Computed values

Crystal; Space group; System; Method; Deformation potential E_def of the valence band [eV]
tetragonal Cd2TeSe; P-4m2, no. 115; -; strained cells' levels (r²SCAN, without spin-orbit coupling); 2.0
tetragonal AlGaAg2Te4; I-4, no. 82; -; strained cells' levels (r²SCAN, without spin-orbit coupling); 2.4
trigonal Pt2TlSe3; P-3m1, no. 164; temperature: 900, bands: hse06, carriers: holes, doping: 19; strained cells' levels (r²SCAN, without spin-orbit coupling); 3.6
tetragonal AgLaOS; P4/nmm, no. 129; temperature: 900, bands: hse06, carriers: holes, doping: 19; strained cells' levels (r²SCAN, without spin-orbit coupling); 1.4
orthorhombic GaCuSeS; I212121, no. 24; -; strained cells' levels (r²SCAN, without spin-orbit coupling); 1.8
cristobalite-like GeSe2; I-42d, no. 122; -; strained cells' levels (r²SCAN, without spin-orbit coupling); 2.1
hexagonal Sr3CoC3N3; P63/m, no. 176; -; strained cells' levels (r²SCAN, without spin-orbit coupling); 2.3
monoclinic Ga2Cu2TeSe3; C2, no. 5; -; strained cells' levels (r²SCAN, without spin-orbit coupling); 2.0
Sr2CuGaO3S; P4/nmm; -; strained cells' levels (r²SCAN, without spin-orbit coupling); 3.0
cubic SnBaO3; Pm-3m, no. 221; -; strained cells' levels (r²SCAN, without spin-orbit coupling); 2.4
orthorhombic SiSe; Pnma, no. 62; -; strained cells' levels (r²SCAN, without spin-orbit coupling); 5.0
tetragonal AgLaOTe; P4/nmm, no. 129; -; strained cells' levels (r²SCAN, without spin-orbit coupling); 2.7
monoclinic Cs2TeSe3; P21/c, no. 14; -; strained cells' levels (r²SCAN, without spin-orbit coupling); 0.3
rock-salt BaTe; Fm-3m, no. 225; -; strained cells' levels (r²SCAN, without spin-orbit coupling); 1.8
BeSnP2; I-42d; -; strained cells' levels (r²SCAN, without spin-orbit coupling); 2.4
orthorhombic InYBa2Se5; Cmc21, no. 36; -; strained cells' levels (r²SCAN, without spin-orbit coupling); 1.2
Pb2SeS; R-3m; -; strained cells' levels (r²SCAN, without spin-orbit coupling); 3.9
tetragonal Zn2SiSe4; I-4, no. 82; temperature: 600, bands: hse06, carriers: holes, doping: 19; strained cells' levels (r²SCAN, without spin-orbit coupling); 1.9
trigonal SnBi4Te7; P-3m1, no. 164; -; strained cells' levels (r²SCAN, without spin-orbit coupling); 5.1
TlBrF; Pm; -; strained cells' levels (r²SCAN, without spin-orbit coupling); 2.6
rhombohedral InGeSe; R-3m, no. 166; temperature: 600, bands: hse06, carriers: holes, doping: 19; strained cells' levels (r²SCAN, without spin-orbit coupling); 2.6
rhombohedral Bi4Te3Se3; R3m, no. 160; temperature: 600, bands: hse06, carriers: holes, doping: 19; strained cells' levels (r²SCAN, without spin-orbit coupling); 4.4
monoclinic Cu2TeSe3; Cc, no. 9; -; strained cells' levels (r²SCAN, without spin-orbit coupling); 1.5
trigonal GaInAu2O4; P-3m1, no. 164; -; strained cells' levels (r²SCAN, without spin-orbit coupling); 4.3
orthorhombic SiTe; Cmc21, no. 36; -; strained cells' levels (r²SCAN, without spin-orbit coupling); 1.9
Sc2GeTe4; R-3m; temperature: 600, bands: hse06, carriers: holes, doping: 19; strained cells' levels (r²SCAN, without spin-orbit coupling); 2.4
CsKAg2Te2; P-3m1; temperature: 300, bands: hse06, carriers: holes, doping: 19; strained cells' levels (r²SCAN, without spin-orbit coupling); 3.4
tetragonal InKTe2; I4/mcm, no. 140; -; strained cells' levels (r²SCAN, without spin-orbit coupling); 1.1
rhombohedral Sn2Pd2NbSc; R3m, no. 160; -; strained cells' levels (r²SCAN, without spin-orbit coupling); 2.0
orthorhombic Sn2InNa; P212121, no. 19; -; strained cells' levels (r²SCAN, without spin-orbit coupling); 1.5
orthorhombic Cd2CaO3; Cmcm, no. 63; -; strained cells' levels (r²SCAN, without spin-orbit coupling); 1.2
PbBrCl; Pnma; -; strained cells' levels (r²SCAN, without spin-orbit coupling); 1.2